Computed values

Formula	Space group	Case	experiment	Theory	Remark	Surface energy σ [J/m²]
TaAsP	C2/m	(100) surface, 8.0 Å film	-	PET-OMat-S (machine-learned potential)	-	1.20
MoN	P63/mmc	(10-10) surface, 12.3 Å film	-	DFT-PBEsol	-	2.33
orthorhombic CoNiSi2(010) surface	No. 26	5.8 Å film	-	DFT-PBE	-	2.92
zinc-blende gallium monoarsenide(110) surface	No. 216	16.1 Å film	surface energy = 0.87 J/m² ((110) face, fracture energy, fracture experiments)	DFT-PBEsol	-	0.69
MoAs2	C2/m	(100) surface, 11.9 Å film	-	DFT-PBE	doubtful: it includes the strain energy of another functional's geometry	1.07
MnP-type nickel monogermanide(010) surface	-	6.9 Å film	-	DFT-PBE	-	1.40
MnP-type platinum monogermanide(100) surface	-	8.7 Å film	-	DFT-PBE	-	1.27
monoclinic PdNi5(001) surface	No. 10	18.3 Å film	-	MEAM (force field)	-	1.64
rhombohedral ordered Ba0.5Ca0.5F2(11-20) surface	No. 166	4.2 Å film	-	DFT-PBE	-	0.30
PtNiZn2	Pmmm	(110) surface, 10.7 Å film	-	vdW-DF-cx	doubtful: it includes the strain energy of another functional's geometry	2.11
cubic Ag3Zn(111) surface	No. 221	4.6 Å film	-	DFT-PBEsol	-	0.95
rhombohedral CdHgSSe(11-20) surface	No. 160	4.2 Å film	-	DFT-PBEsol	-	0.23
monoclinic Sc5AlN6(100) surface	No. 12	13.4 Å film	-	DFT-PBE	-	1.05
orthorhombic PdAuSn8(010) surface	No. 21	5.9 Å film	-	DFT-PBE	-	0.26
rock-salt ScP	Fm-3m	(001) surface, 10.6 Å film	-	BLYP	doubtful: it includes the strain energy of another functional's geometry	0.49
rhombohedral ordered CdS0.6Se0.4(11-20) surface	No. 160	6.4 Å film	-	PET-OMat-S (machine-learned potential)	-	0.33
hexagonal Pt2Si3(0001) surface	No. 194	18.1 Å film	-	optB88-vdW	doubtful: it includes the strain energy of another functional's geometry	1.23
Ga3PSb2	Imm2	(010) surface, 12.7 Å film	-	DFT-PBE	-	0.44
tetragonal Co2NiSi6(100) surface	No. 139	7.5 Å film	-	DFT (r2SCAN)	-	1.83
AgCu4Al5	Cm	(010) surface, 6.1 Å film	-	DFT-PBEsol	-	1.36
PdSb2	Pa-3	(001) surface, 12.9 Å film	-	AM05	doubtful: it includes the strain energy of another functional's geometry	0.73
rhombohedral SnPbSTe(11-20) surface	No. 160	11.0 Å film	-	DFT (LDA)	doubtful: it includes the strain energy of another functional's geometry	0.46
t-tellurium(0001) surface	-	6.0 Å film	-	DFT-PBE	doubtful: it includes the strain energy of another functional's geometry	0.11
cubic Ru2FeSi(110) surface	No. 225	8.3 Å film	-	DFT-PBEsol	-	2.69
hexagonal molybdenum monocarbide(10-10) surface	No. 194	7.6 Å film	-	rVV10	doubtful: it includes the strain energy of another functional's geometry	2.44
cristobalite-like germanium(IV) selenide(110) surface	No. 122	10.2 Å film	-	DFT-PBE	doubtful: it includes the strain energy of another functional's geometry	0.50
tetragonal Mg3F2Br4(100) surface	No. 139	11.8 Å film	-	MACE-MPA-0 (machine-learned potential)	-	0.10
tetragonal RuCuAl4(100) surface	No. 97	8.9 Å film	-	DFT-PBEsol	-	1.84
cubic caesium hexafluorosilicate(110) surface	No. 225	12.5 Å film	-	PET-MAD-S 1.6 (machine-learned potential)	-	0.21
orthorhombic TiTaSi4(110) surface	No. 22	8.3 Å film	-	PET-OMAD-S (machine-learned potential)	-	2.62
LiH	Fm-3m	(110) surface, 14.2 Å film	-	WC	doubtful: it includes the strain energy of another functional's geometry	0.80
hexagonal caesium magnesium chloride(10-10) surface	No. 194	6.2 Å film	-	DFT (LDA)	-	0.20